HSE06 ΔSCF on r2SCAN geometries gives a Ga atom (neighbours O at 1.87, 1.90 and 1.92 Å; H at 1.53 Å; nearest metal Ga at 2.96 Å; 1.53 Å from the defect) at an O vacancy holding one H (charge -1; as H on metal; the missing O was bonded to 3 Ga; nearest metals Ga at 1.9 Å, Ga at 2.4 Å, Ga at 2.5 Å, Ga at 2.7 Å and Zn at 3.4 Å) in a-InGaZnO4 (cooling rate 3 K/ps) (remark: not checked against measurements; a learned potential made the glass; it may ionize in a larger cell; metals trap two of the electrons, and in HSE06 such forms are almost never as stable as charge +1; without the cell's charged background, about 0.2 eV higher per unit of positive charge) a Ga 2p core-level binding energy shift relative to the Ga average in the defect-free film of 0.08 eV.